Calculated properties

PBEsol gives Cu(111) with Cr in a quarter of its top layer (remark: the added element's arrangement is assumed) a d-band center of surface-layer Cr relative to the Fermi level of 0.40 eV and a d-band center of surface-layer Cu relative to the Fermi level of -2.69 eV.

PBEsol predicts that Ru(0001) with Cr on 1/4 of the lattice sites of the first layer (remark: the added element's arrangement is assumed) has a d-band center of surface-layer Cr relative to the Fermi level of -0.20 eV and a d-band center of surface-layer Ru relative to the Fermi level of -1.44 eV.